Simulation summary

Formula	Symmetry	System	measured	Functional	Remark	Result
stishovite (SiO2)	P42/mnm	(001) surface, 4.0 Å film	SiO2 (amorphous): electron affinity = 0.9 eV (298 K)	HSE	-	electron affinity (EA) 4.18 eV
monoclinic SnGeSe2	Cm, no. 8	-	-	r²SCAN	-	lattice parameter a 7.576 Å; cell parameter along the b axis 4.069 Å; c lattice constant 7.064 Å; crystal density 5.604 g/cm^3; mean nearest-neighbour (NN) spacing 2.684 Å; mean Se–neighbor distance (6 nearest neighbors) 2.980 Å
rhombohedral In3Ga2P2As3	R3m, no. 160	(11-20) facet, 8.4 Å film	-	PBE+D3(BJ)	-	electron affinity (EA) 3.80 eV
monoclinic Ni5Cu	Cm, no. 8	-	-	GGA-PBE	-	mean Ni–neighbor distance (12 nearest neighbors) 2.500 Å
rhombohedral In5As2Sb3	R3m, no. 160	(11-20) facet, 9.0 Å film	-	r²SCAN	-	mean nearest-neighbour (NN) spacing 2.727 Å; slab thickness d between the centres of the outermost atoms 7.707 Å; separation of the closest pair of atoms 2.619 Å
trigonal GeSi2	P3m1, no. 156	(11-20) facet, 7.8 Å film, hydrogen-capped	-	HSEsol	-	electron affinity (EA) 3.25 eV
InCu3O2	R-3m	-	-	GGA-PBE	-	lattice parameter a 5.937 Å; c lattice constant 9.816 Å
trigonal Sc2InN3	P-3m1, no. 164	(10-10) facet, 8.4 Å film	-	HSE	-	calculated E_g^dir 0.840 eV
cubic Na2CdPb	F-43m, no. 216	(110) facet, 10.6 Å film	-	r²SCAN	-	work function φ 2.99 eV
monoclinic Pb3ZrTi2O9	Cm, no. 8	neutral Pb vacancy (5-fold site), 30-atom cell	-	GGA-PBEsol	-	calculated widest gap in the density of states around E_F 1.976 eV; calculated energy of the lowest unoccupied state relative to the highest occupied state 0.000 eV
cubic RbAu	Pm-3m, no. 221	Hg dopant on an Au site, 1 in 16	-	RPBE+D3	doubtful: it includes the strain energy of another functional's geometry	substitution energy -0.26 eV
Nb3CN2	P-6m2	neutral C vacancy, 24-atom cell, from the pure elements	-	GGA-PBEsol	-	formation enthalpy 1.99 eV